Computed values

According to HISS, the (10-10) facet of Co-Au-Cu-Sn compound CoAuCu4Sn6 (space group P-3m1, no. 164) (film thickness 7.1 Å) has a density of states N(E) averaged over approximately EF ± 0.2 eV of 0.461 states/eV per atom.
At the r²SCAN+D3(BJ) level, As substituting for S in In4Se3S (space group P63mc) (1 in 6) shows a calculated largest Eg near the Fermi energy of 0.503 eV and a calculated energy gap between occupied and unoccupied states of 0.000 eV.
At the PET-OMat-S (machine-learned potential) level, Rb substituting for Ba in Ruddlesden-Popper Ba2ZrO4 (space group I4/mmm, no. 139) (1-in-10 replacement) shows a substitution energy of 3.42 eV.
According to optB88-vdW, Sb substituting for Ta in tantalum disulfide (space group R-3m, no. 166) (1-in-8 replacement) has a density of states N(E) averaged over approximately EF ± 0.4 eV of 0.423 states/eV per atom.
At the HSE06 level, Cr substituting for P in chalcopyrite-type CuPN2 (1-in-8 replacement) (remark: doubtful) shows a maximum site-projected spin moment of 1.488 Bohr magnetons.
According to SevenNet-0 (machine-learned potential), the Sr-Mg-Zn-Bi compound Sr2MgZnBi4 (space group I-4m2, no. 119) has a formation energy per atom of -0.52 eV per atom.
At the MS-B86bl level, VZn3Ga3 (space group R-3m) shows a density of states N(E) averaged over approximately EF ± 0.4 eV of 0.283 states/eV per atom.
According to r2SCAN, Mo substituting for Fe in Sc-Mn-Fe compound ScMnFe4 (space group F-43m, no. 216) (x_Mo = 3.12%) (remark: doubtful) has an a-axis length of 6.942 angstrom, an average distance from the dopant site to its 6 nearest neighbors of 2.485 angstrom and a relative variation of the volume per atom of -0.448 %.
According to r2SCAN, a neutral Pd vacancy defect (10-fold site) in ScPd7As2 (scandium palladium arsenide) (space group I4/mmm, no. 139) (30-atom host supercell) has a density of states N(E) averaged over approximately EF ± 0.4 eV of 0.377 states/eV per atom.
According to r2SCAN, Hf7TiZn2Ge2C4 (space group Aem2) (far pair) has a density of states N(E) averaged over approximately EF ± 0.4 eV of 0.403 states/eV per atom and a pair interaction energy (negative = attractive) of 0.056 eV.
According to r2SCAN, the (010) surface of SrZrPdTe3 (space group P21/m) (8.2 Å film) has an E_vac − E_CBM of 3.74 eV.
At the HSE06 level, a neutral Ti antisite on the Nb site in Ti5NbC3N3 (space group P3m1, no. 156) (48-atom host supercell) shows a density of states N(E) averaged over approximately EF ± 0.4 eV of 0.275 states/eV per atom.
According to PBEsol, the (010) surface of RbVCl6 (space group C2/m) (10.3 Å film) has an E_surf of 0.04 J m-2.
According to HSE06, a neutral Ta antisite on the W site in Ta-W compound TaW2 (space group I4/mmm, no. 139) (in the tungsten-rich limit, using a cell of 27 atoms) (remark: doubtful: it includes the strain energy of another functional's geometry) has a defect formation enthalpy ΔHf of 0.57 eV.
According to HSE06, the (0001) facet of Sr3CoC3N3 (space group P63/m, no. 176) (film thickness 10.7 Å) has an E_vac − E_CBM of 1.62 eV.
According to vdW-DF3-opt1, a neutral Sn interstitial in ZnSn2 (space group Fm-3m) (24-atom cell) (remark: doubtful) has a density of states N(E) averaged over approximately EF ± 0.4 eV of 0.476 states/eV per atom.
According to HSE06, Ta2Sn4Pt2PSe15 (space group Cm, no. 8) (pair in the close arrangement) (remark: doubtful: it includes the strain energy of another functional's geometry) has a pair interaction energy (negative = attractive) of -0.204 eV.
According to HSE06, the (010) facet of Rb2AgTaS4 (rubidium silver tantalum sulfide) (space group Fddd, no. 70) (film thickness 6.8 Å) has a calculated Eg^dir of 3.467 eV.
According to HSE06, the (111) surface of Fr2PdBr6 (space group Fm-3m) (18.6 Å film) has a mean NN distance of 2.789 angstrom, a geometric slab thickness excluding atomic radii of 15.64 angstrom and a closest atom–atom distance of 2.472 angstrom.
According to HSEsol, ZrCl4 (space group P2/c) has a calculated band-gap energy of 4.78 eV.
At the r2SCAN level, the (100) facet of Mg-La-Zn-In compound MgLaZn2In (space group I-4m2, no. 119) (film thickness 6.6 Å) (remark: doubtful) shows a density of states N(E) averaged over approximately EF ± 0.2 eV of 0.769 states/eV per atom.
According to HSE06, a neutral Si antisite on the C site in GeSi3C (space group R-3m, no. 166) (40-site supercell, all Δμ = 0 relative to the elemental phases) (remark: doubtful: it includes the strain energy of another functional's geometry) has a defect formation enthalpy ΔHf of -2.08 eV.
According to HSE06, the (11-20) surface of CsLaTe2 (space group R-3m) (9.4 Å film) has an E_vac − E_VBM of 4.70 eV.
According to r2SCAN, the (10-10) facet of Hf-Pd-Al compound HfPd3Al2 (space group P-3m1, no. 164) (film thickness 3.8 Å) has a mean NN distance of 2.522 angstrom, a geometric slab thickness excluding atomic radii of 2.543 angstrom and a closest atom–atom distance of 2.428 angstrom.